Calculated properties

L12 trinickel silicide, (211) slab, non-spin-polarized / DFT-r2SCAN / surface energy: 2.45 J/m²
CaNi5 (P6/mmm) / DFT-r2SCAN / hyperbolic window width ΔE: 0.00 eV / C*: 6 / L* value: 82.3 / a* (+ red, − green): -1 / b* component in CIE L*a*b* color space: 6 / smallest eigenvalue of the plasma frequency tensor: 4.27 eV
Y3In2Ga3O12 (#230) / DFT-r2SCAN / shear modulus μ: 73 GPa / Young's modulus: 191 GPa
MgPd8 (#139) / r²SCAN, from the optical spectrum / Drude plasma frequency: 5.54 eV
Ta2NbB2 (P4/mbm), (100) surface / DFT-r2SCAN / workfunction: 4.12 eV
Sr3Hg2 (#127) / DFT-r2SCAN / bulk modulus: 25 GPa
In5As3Se3 (Pmm2) / Boltzmann equation in r²SCAN+rVV10 / fractional contribution of intermode tunnelling to κ_ph at T = 300 K from the phonon Boltzmann equation in r2SCAN: 3.00 % / average phonon linewidth-to-frequency ratio at 300 K from the Boltzmann transport equation with r2SCAN: 1.40 % / average κ_lat (r2SCAN+vdW, 300 K): 3.2 W/m-K
Mg2GeO4 (Fd-3m) / an optimally tuned hybrid (PBE-based, with a spin-orbit correction) / calculated E_g^dir − E_g (optimally tuned hybrid): 0.00 eV
Zr3GeO8 (I-42m) / DFT-HSE06 / calculated smallest direct band-gap energy E_g,dir: 5.95 eV / calculated electronic band gap E_g with SOC included: 5.73 eV
MgFeO(BO3) (#62) / r²SCAN+U, with HSE06's ε∞ / ω_max(Γ) with LO–TO splitting: 1469 cm^-1 / Pekar factor 1/ε_∞ − 1/ε_0: 0.1901
ordered CdSe0.5S0.5 (#156) / TASK / calculated band gap: 2.30 eV
Ti6CSe2 (#12) / DFT-r2SCAN / mass density: 5.69 g/cm^3 / signed distance to the hull of all other phases (positive above): 13 meV per atom / atomization energy per atom: 5.40 eV/atom / density of states at the Fermi energy: 0.65 per eV per atom
zircon thorium orthogermanate / DFT-r2SCAN / calculated smallest direct band-gap energy E_g,dir: 4.88 eV
Si(NH2)2F2 (#12) / the Bethe-Salpeter equation for an X-ray absorption spectrum (on r²SCAN's bands) / N K-edge XANES first-peak cross section (BSE): 4.35 Mb
Ti4Ir3 (#2), (001) slab / DFT-r2SCAN / surface energy: 2.05 J/m²
Sb4O5I2 (#14) / DFT-r2SCAN / r2SCAN-calculated ε_inf: 5.80